DFT results

compound, symmetry, method, remark, heat of formation [eV per atom]
hexagonal WSnS₄, "P6̄m2, no. 187", RPA@r2SCAN, -, -0.5
orthorhombic CuSiS₃, "Pmma, no. 51", LDA, doubtful: it includes the strain energy of another functional's geometry, -0.4
tetragonal Pd₅ScSb, "P4/mmm, no. 123", r2SCAN+D3(BJ), -, -0.7
orthorhombic Sn₂Si₅C, "Cmm2, no. 35", r²SCAN, -, 0.4
tetragonal MnTiSb, "P4/nmm, no. 129", SevenNet-l3i5 (machine-learned potential), -, -0.4
cubic InCo₂Hf, "Fm3̄m, no. 225", r²SCAN, -, -0.3
trigonal PtZrHfSe₆, "P3m1, no. 156", LDA, -, -1.0
rhombohedral ordered In₀.₅Ga₀.₂₅Al₀.₂₅P, "R3m, no. 160", WC, doubtful: it includes the strain energy of another functional's geometry, -0.3
orthorhombic BeSr₂As₂, "Cmc2₁, no. 36", PET-OMat-S (machine-learned potential), -, -0.9
cubic GaNiPtHf, "F4̄3m, no. 216", HSE, -, -0.8
tetragonal ordered In₀.₈Al₀.₂Sb, "I4̄, no. 82", r²SCAN, -, -0.2
hexagonal PtMoSe₄, "P6̄m2, no. 187", LDA, -, -0.3
monoclinic Sb₃AlNAs₃, "Cm, no. 8", GGA-PBEsol, -, 0.1
LaMoN3, Cmcm, mBEEF, -, -1.0
Zr4ZnAg3In4, Imm2, GGA-PBEsol, -, -0.3
orthorhombic In₂AlPd₉, "Immm, no. 71", r²SCAN, -, -0.5